Computed values

optB86b-vdW gives a bilayer of ZrSSe (Se-Zr-S from the bottom) on ZrS2 in AbC BaC stacking (sites lettered from the bottom, anions in capitals, strained to a common lattice) (remark: not checked against measurements; sensitive to the choice of valence shells) an energy relative to AbC AcB stacking of 3.11 meV per unit cell and an interlayer spacing between the facing atomic planes of 3.044 Å.